DFT results

Calculations on CsLaFe4P4 in No. 123 with r2SCAN yield a first-neighbor distance r(Fe–P) of 2.27 Å, a first-neighbor distance r(La–P) of 3.17 Å and a first-neighbor distance r(Cs–P) of 3.67 Å.

Calculations on MgGaCrO4 in No. 91 with r2SCAN+U yield a first-neighbor distance r(Ga–O) of 1.86 Å, a first-neighbor distance r(Cr–O) of 1.98 Å and a first-neighbor distance r(Mg–O) of 2.04 Å.

Calculations on CaAuCd in Pnma with r2SCAN yield a first-neighbor distance r(Au–Cd) of 2.85 Å and a first-neighbor distance r(Ca–Au) of 3.10 Å.

With r2SCAN, we obtain for CaAu2Sn3 in No. 12 a first-neighbor distance r(Au–Sn) of 2.77 Å and a first-neighbor distance r(Ca–Au) of 3.15 Å.

With r2SCAN+U+rVV10, we obtain for Fr4MnSb2Cl12 in No. 166 a first-neighbor distance r(Sb–Cl) of 2.49 Å, a first-neighbor distance r(Mn–Cl) of 2.52 Å and a first-neighbor distance r(Fr–Cl) of 3.69 Å.

With r2SCAN, we obtain for ThNpS2 in No. 166 a first-neighbor distance r(Np–S) of 2.81 Å and a first-neighbor distance r(Th–S) of 2.86 Å.

With r2SCAN, we obtain for BiMgF5 in No. 14 a first-neighbor distance r(Mg–F) of 1.92 Å and a first-neighbor distance r(Bi–F) of 2.16 Å.

With r2SCAN+rVV10, we obtain for Tl2SrSiO4 in No. 31 a first-neighbor distance r(Si–O) of 1.63 Å, a first-neighbor distance r(Sr–O) of 2.37 Å and a first-neighbor distance r(Tl–O) of 2.37 Å.

With r2SCAN+rVV10, we obtain for RbEuI3 in No. 63 a first-neighbor distance r(Eu–I) of 3.19 Å and a first-neighbor distance r(Rb–I) of 3.62 Å.

With r2SCAN+rVV10, we obtain for RbAg2Br2Cl in No. 11 a first-neighbor distance r(Ag–Cl) of 2.61 Å, a first-neighbor distance r(Ag–Br) of 2.64 Å and a first-neighbor distance r(Rb–Cl) of 3.35 Å.

With r2SCAN, we obtain for LuSeF in No. 62 a first-neighbor distance r(Lu–F) of 2.24 Å and a first-neighbor distance r(Lu–Se) of 2.78 Å.

Calculations on Mg2ZnAs2 in Ibam with r2SCAN yield a first-neighbor distance r(Zn–As) of 2.53 Å and a first-neighbor distance r(Mg–As) of 2.67 Å.

With r2SCAN+U, we obtain for MgCdPu2O8 in No. 65 a first-neighbor distance r(Pu–O) of 1.90 Å, a first-neighbor distance r(Mg–O) of 2.08 Å and a first-neighbor distance r(Cd–O) of 2.15 Å.

Calculations on AuCr2S4 in No. 227 with r2SCAN yield a first-neighbor distance r(Cr–S) of 2.40 Å and a first-neighbor distance r(Au–S) of 2.42 Å.

Calculations on TiTa6Sn in No. 38 with r2SCAN yield a first-neighbor distance r(Ti–Ta) of 2.79 Å, a Ta–Ta nearest-neighbor distance of 2.82 Å and a first-neighbor distance r(Ti–Sn) of 2.91 Å.

Calculations on TlBi2 in No. 191 with r2SCAN+rVV10 yield a Bi–Bi nearest-neighbor distance of 3.27 Å and a Tl–Tl nearest-neighbor distance of 3.37 Å.

Calculations on NbPtZn in No. 194 with r2SCAN yield a first-neighbor distance r(Pt–Zn) of 2.58 Å and a Nb–Nb nearest-neighbor distance of 2.65 Å.

With r2SCAN, we obtain for BaMg4Ag in No. 51 a first-neighbor distance r(Mg–Ag) of 2.70 Å and a first-neighbor distance r(Ba–Ag) of 3.37 Å.

With r2SCAN, we obtain for Na3(HSO4)(SO4) in No. 14 a first-neighbor distance r(H–O) of 1.07 Å, a first-neighbor distance r(S–O) of 1.45 Å and a first-neighbor distance r(Na–O) of 2.21 Å.

Calculations on LaNiGeSi2 in No. 107 with r2SCAN yield a first-neighbor distance r(Ni–Si) of 2.32 Å, a first-neighbor distance r(Ni–Ge) of 2.41 Å and a first-neighbor distance r(La–Ge) of 3.14 Å.

With r2SCAN, we obtain for LiCuCdF6 in P-31c a first-neighbor distance r(Cu–F) of 1.89 Å, a first-neighbor distance r(Li–F) of 1.99 Å and a first-neighbor distance r(Cd–F) of 2.24 Å.

Calculations on YRhO3 in No. 15 with r2SCAN yield a first-neighbor distance r(Rh–O) of 2.00 Å and a first-neighbor distance r(Y–O) of 2.23 Å.

Calculations on Hf2Ni9Sb in No. 123 with r2SCAN yield a Ni–Ni nearest-neighbor distance of 2.60 Å, a first-neighbor distance r(Hf–Ni) of 2.61 Å and a first-neighbor distance r(Ni–Sb) of 2.61 Å.

Calculations on Mg5NiRh4 in No. 123 with r2SCAN yield a first-neighbor distance r(Mg–Rh) of 2.64 Å and a first-neighbor distance r(Mg–Ni) of 2.65 Å.

With r2SCAN, we obtain for Ca2PtGe2Si in No. 69 a first-neighbor distance r(Pt–Si) of 2.31 Å, a first-neighbor distance r(Ge–Si) of 2.38 Å and a first-neighbor distance r(Ca–Ge) of 3.21 Å.

With r2SCAN+rVV10, we obtain for RbAmS4 in P4/nbm a S–S nearest-neighbor distance of 2.09 Å, a first-neighbor distance r(Am–S) of 2.90 Å and a first-neighbor distance r(Rb–S) of 3.41 Å.

With r2SCAN, we obtain for Ti3NSe in No. 63 a first-neighbor distance r(Ti–N) of 2.02 Å and a first-neighbor distance r(Ti–Se) of 2.57 Å.

Calculations on Ca2YSnO in No. 123 with r2SCAN yield a first-neighbor distance r(Ca–O) of 2.39 Å, a first-neighbor distance r(Y–O) of 2.39 Å and a first-neighbor distance r(Y–Sn) of 3.38 Å.

Calculations on AgReBr6 in R-3 with r2SCAN+rVV10 yield a first-neighbor distance r(Re–Br) of 2.48 Å and a first-neighbor distance r(Ag–Br) of 2.80 Å.

With r2SCAN, we obtain for CaLaMg10 in No. 47 a Mg–Mg nearest-neighbor distance of 2.98 Å, a first-neighbor distance r(Ca–Mg) of 3.48 Å and a first-neighbor distance r(La–Mg) of 3.52 Å.

Calculations on CrHf3S6 in R-3 with r2SCAN yield a first-neighbor distance r(Hf–S) of 2.53 Å and a first-neighbor distance r(Cr–S) of 2.54 Å.

With r2SCAN, we obtain for Ca3UN4 in P2/c a first-neighbor distance r(U–N) of 2.16 Å and a first-neighbor distance r(Ca–N) of 2.43 Å.